formula  space group  case  theory  remark  result
Ir7Ga  #225  -  DFT-PBEsol  -  formation energy from the elements -0.07 eV per atom
Ca2Cu2Ga  -  film with its surfaces parallel to the (100) planes, ~8 Å thick, outermost Ca replaced by Mg  DFT-PBEsol  -  vacuum work function 4.20 eV
Ag2TeO3 (silver tellurite)  #14  (001) face, thickness t = 10.8 Å  DFT (r2SCAN)  -  ionisation energy 5.04 eV
Cd2HgSe2Te(11-20)  #156  thickness t = 4.4 Å  hybrid DFT (HSE06)  -  electron affinity χ 3.48 eV
BiSbSi3S9  P63  -  PET-MAD-S 1.6 (machine-learned potential)  -  average volume per atom 26.9 Å^3/atom
Sc4RhPd2Ag  #166  -  hybrid DFT (HSE06)  -  N(E) within ~0.2 eV of EF 0.455 states/eV per atom
LaCoC2  #38  rhodium substitutional on cobalt, 1 out of 8  DFT-PBEsol  -  substitutional energy -0.01 eV
In2Al3N5  C2  (100) surface, 3.6 Å film  N12  -  ionisation energy 4.65 eV
Ti5Co  #194  -  SevenNet-l3i5 (machine-learned potential)  without LO-TO splitting  top zone-centre optical mode 258 1/cm
6R-CaSi2  R-3m  Sr substituting for Ca, 1 in 8  OFR2  doubtful: it includes the strain energy of another functional's geometry  substitutional energy 0.10 eV
HgGeSe  #156  -  DFT-PBEsol  -  cell parameter a 3.832 Å; c lattice constant 5.497 Å
C2NH8Br  P21/m  Te substituting for Br, 1 in 4  DFT (LDA)  -  net μ_spin per cell 1 Bohr magnetons; largest atomic spin magnetic moment 0.702 Bohr magnetons